Ta2NbB6 (P-31m, No. 162) / r2SCAN / a 5.355 Å / lattice constant c 3.317 Å
rock-salt magnesium selenide, Mo replacing Mg (MoMg), on 1 of 27 sublattice sites / r2SCAN / a 5.478 Å / average bond length at the dopant site (6 nearest neighbors) 2.694 Å / ΔV/V (per-atom volumes) 0.270 %
In4Ga3As6Sb (Cm, No. 8), Se replacing As (SeAs) (site 2 of 6), on 1 of 18 sublattice sites / r2SCAN (remark: doubtful) / substitutional energy 0.09 eV
AlSiCN (P3m1, No. 156), (11-20) surface plane, slab thickness = 10.8 Å / MVS / computed bandgap energy 2.65 eV
PtPdSi4 (R-3m, No. 166), (11-20) surface plane, slab thickness = 6.1 Å / r2SCAN / mean distance to the closest neighbouring atom 2.459 Å / height difference between the highest and lowest nuclei in the film 4.294 Å / shortest interatomic distance 2.402 Å
PtSiS, (100) surface slab, thickness ≈ 9 Å, Se substituted for the outermost S / r2SCAN / electron affinity χ 4.76 eV
ZrPd2Cu (Pmmn, No. 59), (1 0 0) surface plane, slab thickness = 9.1 Å / MACE-MPA-0 (machine-learned potential) / surface energy 1.44 J/m2
Cu5Sb (C2/m, No. 12), (0 1 0) surface plane, slab thickness = 7.5 Å / EV93 (remark: doubtful) / mean density of states in a window of roughly ±0.2 eV centred on E_F 0.216 states/eV per atom
Y4TeSe2 (R-3m, No. 166) / r²SCAN+D3(BJ)-ATM / mean density of states in a window of roughly ±0.4 eV centred on E_F 0.562 states/eV per atom
rutile ruthenia, Pd replacing Ru (PdRu), on 1 of 8 sublattice sites / r2SCAN / substitutional energy 1.81 eV
Pd2Au2Cu (C2/m, No. 12) / HSE06 / computed bandgap energy 0.00 eV
NbV3Te8 (R-3m, No. 166), two-dimensional (2D) nanosheet, 1-layer / BEEF-vdW / computed bandgap energy 0.00 eV
WPtAl (I-4m2) / PBEsol / mean density of states in a window of roughly ±0.4 eV centred on E_F 0.485 states/eV per atom
Ti3Cu2Al4 (C2/m), (001) surface, 20.3 Å film / PBEsol / mean density of states in a window of roughly ±0.2 eV centred on E_F 0.611 states/eV per atom
HfSn2S2Se4 (P3m1, No. 156), P replacing S (PS) (next to 3 Hf), on 1 of 8 sublattice sites / r²SCAN+D3(BJ) (remark: doubtful: the moment doesn't fit the electron count, so bands are partly filled on this k-mesh) / total spin moment per cell 0.556 Bohr magnetons / maximum site-projected spin moment 0.141 Bohr magnetons
hexagonal YH3O3, (0001) surface plane, slab thickness = 3.5 Å / HSE06 / ionisation energy 7.07 eV
ordered Mg0.2Cd0.8Te (R3m, No. 160), (11-20) surface plane, slab thickness = 4.6 Å / HSE06 / electron affinity χ 3.08 eV
ordered CoIn0.2Al0.8 (P4/mmm, No. 123) / HSE06 / mean density of states in a window of roughly ±0.2 eV centred on E_F 0.241 states/eV per atom
WPd2Ag (P4/mmm, No. 123), (1 1 0) surface plane, slab thickness = 7.9 Å / SevenNet-l3i5 (machine-learned potential) / surface energy 1.15 J/m2
Hf4RhPd (Cmmm, No. 65), (1 0 0) surface plane, slab thickness = 4.6 Å / HSE06 / computed bandgap energy 0.00 eV
TaSe2 (P-6m2) / LDA / mean density of states in a window of roughly ±0.4 eV centred on E_F 0.679 states/eV per atom
yttrium hexaboride (Pm-3m, No. 221), Sc replacing Y (ScY), on 1 of 4 sublattice sites / PBEsol / mean density of states in a window of roughly ±0.4 eV centred on E_F 0.134 states/eV per atom
Sc2TiRu3Si3 (Amm2, No. 38), (0 1 0) surface plane, slab thickness = 5.8 Å / r²SCAN+rVV10 / work function Φ 3.94 eV
Zr6Ti12O (R-3m, No. 166), (0001) surface plane, slab thickness = 9.6 Å / r2SCAN / mean density of states in a window of roughly ±0.2 eV centred on E_F 1.568 states/eV per atom